Calculated properties

With PBEsol on rescaled r2SCAN geometries, we obtain for He at an interstitial site in cubic tungsten (W) [Pm-3n, no. 223] (in a 1 bar helium atmosphere, barring compound formation) (remark: not checked against measurements) a log10 of the solubility in He atoms per host atom (100 °C) of -79.5, a log10 of the solubility in He atoms per host atom (400 °C) of -46.6 and a log10 of the solubility in He atoms per host atom (800 °C) of -31.2.
With r2SCAN ΔSCF on r2SCAN+rVV10 geometries, we obtain for a Hf atom (in C7H12HfNO; bonded to N, O and 5 C, and to 2 O of the surface) of the adsorbed product of the step O-Hf(C5H5)(NMe2)2* + H2O → O-Hf(C5H5)(NMe2)(OH)* + HNMe2 (earlier: HfCp(NMe2)3 binds at O-H and loses NMe2 as HNMe2) on amorphous Ta2O5 with 4.7 OH per nm² (coverage 0.79 per nm²) (remark: not checked against measurements; one small patch, and a learned potential made the glass; the surface is metastable, as it has a lower form; the product may have lower forms; less sure for a transition metal in a compound) a core-level Hf 4f7/2 binding-energy shift (relative to Hf bonded to 3 N and 5 C in gaseous HfCp(NMe2)3) of 0.66 eV, an initial-state part of the Hf 4f7/2 shift (relative to Hf bonded to 3 N and 5 C in gaseous HfCp(NMe2)3) of 1.49 eV and a final-state (screening) part of the Hf 4f7/2 shift (relative to Hf bonded to 3 N and 5 C in gaseous HfCp(NMe2)3) of -0.83 eV.
With hybrid DFT (HSE06), we obtain for O-site P in monoclinic gallia (3-fold Ga-coordinated O site, mean distance 1.91 Å, total magnetic moment 1 μB for q = 0 and 0 μB for q = -1) (remark: one charge is never the lowest (negative U); the host also self-traps holes; such energies were too low in their lab check) a vertical emission energy if radiative (hole capture at charge -1) of 1.68 eV and a vertical photoionization energy (hole release from charge 0) of 3.89 eV.
With r2SCAN+rVV10, we obtain for the reaction GeH4(g) → GeH3* + H* (dissociative adsorption; GeH3 goes to the N atom and H to the Ga atom) at two top atoms that face each other across a trough (bare Ga and bare N) on clean GaN(10-10) surface (1.32 nm² supercell) (remark: not checked against measurements) an adsorption energy before reaction (negative if bound) of -0.50 eV, a reaction energy (from the separated reactants to the product) of -1.36 eV and a reaction energy (from the separated reactants to the product, at the best site found) of -1.79 eV.
With DD-PBE0 on HSE06 geometries, we obtain for H at an interstitial site adjacent to H at an interstitial site in θ-aluminium oxide [C2/m, no. 12] (charge +1, spin 1/2, about C1 symmetry, nucleus: O with 4 Al at 1.82 to 2.00 Å, 2.25 Å from the atom with the most spin) (remark: this charge is never the stable one) an isotropic ¹⁷O hyperfine coupling a of -23.3 MHz, an axial ¹⁷O hyperfine coupling b (A∥ = a + 2b) of -5.17 MHz, a quadrupole coupling eQVzz/h of ¹⁷O of -0.88 MHz and a net spin on the atom (in its Voronoi cell) of 0.028 electrons.
Calculations on an O atom (bonded to 1 In and 3 Zn; 3.78 Å from the defect) at an O vacancy (charge 0; the missing O was bonded to 2 In and 2 Zn; nearest metals In at 1.9 Å, In at 1.9 Å, Zn at 2.2 Å, Zn at 2.3 Å and Ga at 3.4 Å) in a-InGaZnO4 model prepared by cooling at 3 K/ps with HSE06 on r2SCAN geometries (remark: such values missed their lab check; a learned potential made the glass) yield a quadrupole coupling C_Q of ¹⁷O of -3.19 MHz.
Calculations on the elementary step SiCl4* → SiCl3* + Cl* on the Co/Si-terminated CoSi(100) surface precovered by 2.6 acac nm⁻² (1.56 nm² cell, acac: acetylacetonate) with RPBE//rev-vdW-DF2 (remark: it binds differently on the clean surface; the clean surface's cell may differ in width) yield an energy of the transition state less that on the clean surface, both relative to the gas of 1.19 eV.
Calculations on CH2OH adsorbed on Ru(0001) precovered with 1.9 chd per nm² (1.59 nm² cell, chd: 1,3-cyclohexadiene) with rev-vdW-DF2 (remark: this method missed its lab check on clean surfaces; the clean surface's cell may differ in width) yield a change in adsorption energy from the clean surface (positive if weaker) of 0.17 eV.
With rev-vdW-DF2, we obtain for Ir(CH2CHCH2)(CO)3* + O* → Ir(CO)3* + CH2CH(CH2)O* over Ir(211) at an O precoverage of 7.7 per nm² (supercell area of 1.82 nm²) (remark: an earlier saddle may be higher) a Ir-C distance in the transition state (breaking bond) of 3.13 Å, a C-O distance in the transition state (forming bond) of 2.00 Å, a magnitude of the transition state's imaginary frequency (rigid slab) of 286 cm-1, a net Bader charge on the adsorbate in the transition state of -0.45 e and a zero-point correction to the forward barrier of -0.05 eV.
With harmonic transition-state theory on RPBE//rev-vdW-DF2, we obtain for loss of CO from adsorbed Co(CO)3(NO), giving Co(CO)2(NO)* and CO*, on Si-terminated CoSi2(111) already carrying 5.4 CH3 per nm² (supercell area of 1.12 nm²) (remark: the surface itself rearranges; any barrier to entering the layer is left out; may be too fast, as any rise to the separated fragments isn't counted) a log10 of the reaction probability per collision from the gas (300 °C, if the layer doesn't block it) of -20.4.
Calculations on the etch step (*Ge)GeH2Cl → *GeCl + GeH2(g) (GeH2 leaving) on H-Ge(111) surface with each top Ge atom singly terminated (cell area 1.25 nm²) with r2SCAN+rVV10 (remark: the saddle covers only part of the step) yield a change in the cell's outward dipole (at the transition state, from the surface before the step) of -0.09 e Å and a Hirshfeld charge of the reacting Cl atom (at the transition state) of -0.06 e.
Calculations on a surface Si atom (bonded to 3 N, and to C of the adsorbate; 0.2 Å below the adsorbate-free surface's top heavy atom) beside reacted SiMe2(NMe2)2 (split into C6H17N2Si (on N and Si) and H (on N)) on clean (0001) surface of β-Si3N4 (areal coverage of 0.67 per square nanometer) with HSE06 ΔSCF on r2SCAN+rVV10 geometries (remark: its lab check passed, but had no case like this; the surface is metastable, as it has a lower form; other products may be lower) yield a core-level Si 2p3/2 binding energy (from the vacuum level of the adsorbate-free surface, calibrated to one measured line) of 106.17 eV and a core-level Si 2p3/2 binding-energy shift (relative to the substrate's own line) of -0.64 eV.
With transition-state theory with Eckart tunneling on r2SCAN-D4//ωB97X-D3(BJ), we obtain for the gas-phase addition Mo((CH3)3CN)2Cl2 + Si2H6 → Mo(SiH3NC(CH3)3)((CH3)3CN)(SiH3)Cl2 (remark: not checked against measurements; may be far slower at low pressure) a log10 of the rate constant in cm³ molecule⁻¹ s⁻¹ (100 °C, high-pressure limit) of -30.7, a log10 of the rate constant in cm³ molecule⁻¹ s⁻¹ (200 °C, high-pressure limit) of -27.5, a log10 of the rate constant in cm³ molecule⁻¹ s⁻¹ (300 °C, high-pressure limit) of -25.4 and a log10 of the rate constant in cm³ molecule⁻¹ s⁻¹ (400 °C, high-pressure limit) of -23.9.
With TASK on r2SCAN geometries, we obtain for GaAlAs2 (P-4m2) with Be on 12.5% of the Ga sites (1.4×10²¹ cm⁻³) (ordered alloy, periodic array of neutral dopants, at the undoped r2SCAN lattice, no spin-orbit coupling) (remark: the same calculation in HSE06 missed its lab check) an optical effective mass (undoped host with as many holes in rigid bands) of 0.503 m_e and a unscreened plasma energy (undoped host with as many holes in rigid bands) of 1.94 eV.
Calculations on the reaction Hf(CH3)* → Hf(CH2)* + H* on Si-terminated HfSi(210) (axes b < c < a) with harmonic transition-state theory on RPBE//rev-vdW-DF2 yield a log10 of the forward rate constant in s⁻¹ (200 °C) of 2.9, a log10 of the forward rate constant in s⁻¹ (300 °C) of 4.6, a log10 of the forward rate constant in s⁻¹ (400 °C) of 5.9 and a log10 of the backward rate constant in s⁻¹ (300 °C, per site at unit coverages) of 8.5.
With RPBE//rev-vdW-DF2, we obtain for the elementary step Al(CH3)2* + * → Al(CH3)* + CH3* on Al-terminated NiAl(100) (remark: this method puts whole depositions too far uphill) a reaction energy (each species adsorbed separately) of -0.97 eV.
Calculations on the aqueous cleavage of the Ge-O bond of Ge(GeH3)2(OH)-OGeH3 (a cluster model of germanium's native oxide) by H2O2 (keeping its O-O bond) (3 added explicit waters, c(etchant) = 1 mol/L, along the associative path) with PBE0-D3(BJ)/SMD//B3LYP-D4 (remark: this method missed its lab check) yield a Gibbs energy of the reactant complex relative to the separated reactants (25 °C) of 10.9 kJ/mol, a Gibbs energy of the first intermediate relative to the separated reactants (adduct, 25 °C) of 83.9 kJ/mol, a Gibbs energy of the second intermediate relative to the separated reactants (adduct, 25 °C) of 78.5 kJ/mol, a Gibbs energy of the third transition state relative to the separated reactants (Ge-O breaks and 2 H transfers, 25 °C) of 81.5 kJ/mol and a Gibbs energy of the product complex relative to the separated reactants (25 °C) of 18.1 kJ/mol.
With r2SCAN+rVV10 on rev-vdW-DF2 geometries, we obtain for an ordered monolayer of the sulfonic acid C6H6O3S (R-SO3H → RSO3* + H*, R = phenyl, H* on a surface anion) on clean AlN(10-10) surface (remark: not checked against measurements; a small difference, which magnifies errors) a reaction energy per added molecule (on going from 2.59 to 3.24 per nm², negative if favourable) of -5.6 eV and a reaction energy per added molecule (on going from 3.24 to 4.32 per nm², negative if favourable) of -3.1 eV.
With hybrid DFT (HSE06), we obtain for Cl on S's site beside Cl on S's site across the layer in free-standing monolayer 2H-WS2 (remark: not checked against measurements) a formation energy when neutral (from Cl2 gas and α-S) of 3.44 eV.
Calculations on atomic Al adsorbed on Al/Rh-terminated RhAl(110) precovered with 8.9 O per nm² (supercell area of 1.01 nm²) with rev-vdW-DF2 (remark: the surface itself rearranges; may include a further rebuilding of the surface) yield a shortest bond from adsorbate Al to surface Al of 2.61 Å and a shortest bond from adsorbate Al to surface Rh of 2.76 Å.
With rev-vdW-DF2, we obtain for an ordered monolayer of the phosphonic acid C11H26NO3P (R-PO(OH)2 → RPO3H* + H*, R = 11-aminoundecyl, H* on a surface anion) on clean rutile SnO2 (110) surface (molecules packed at 3.11 per nm², 2 to a cell) (remark: this kind of calculation missed its lab check; sensitive to the slab's thickness; a proton has passed between the heads, so the equation gives their average form) a monolayer thickness (from the uncoated surface's top atom to the molecules', not counting H) of 10.0 Å.
With DFT (r2SCAN), we obtain for an O vacancy with 2 Al in place of 2 Hf beside it near the interface of amorphous HfO2 on amorphous SiO2 (1.2 Å into the amorphous HfO2 from interface 1) (remark: one site in one model; shallow levels aren't counted; includes a wider rearrangement of the stack) a stable charge across the gap of amorphous HfO2 of 0.00 e.
Calculations on an O atom (of a hydroxyl; neighbours Ga at 2.00 Å (which has 5 O), In at 2.19 Å (5 O), In at 2.40 Å (6 O); H at 0.986 Å; 0.99 Å from the defect) at interstitial H (charge +1; as a hydroxyl; nearest metals Ga at 2.5 Å, In at 2.6 Å, Ga at 2.6 Å, In at 2.7 Å and In at 2.9 Å) in amorphous In-Ga oxide (In:Ga = 1:2) (1 eV broadening, energy scale calibrated to ZnO's measured peak) with r2SCAN with a full core hole (remark: such values missed their lab check; a learned potential made the glass) yield an onset of the O K-edge absorption (where the cross-section reaches 0.25 Mb) of 533.66 eV, a centroid of the O K-edge absorption (over 528 to 548 eV) of 539.44 eV, a peak energy of the O K-edge absorption (1st of 2 peaks) of 535.1 eV and a peak energy of the O K-edge absorption (2nd of 2 peaks) of 537.7 eV.
With DFT-PBEsol, we obtain for the band of the O-C stretch of CH2 bonded to C and O (mixed with the bend of OH bonded to Si; the higher in wavenumber of 2 such; one mode per cell) at the reacting site after the step O-HfCl3* + glycol → O-HfCl2(OCH2CH2OH)* + HCl (earlier: HfCl4 binds at O-H and loses Cl as HCl) on SiO2(101) (α-cristobalite, 4.9 single silanols/nm²) (1.6 nm² surface cell) (remark: another conformer than in r2SCAN+rVV10; the product may have lower forms) a mean length of the stretching bonds of 1.417 Å.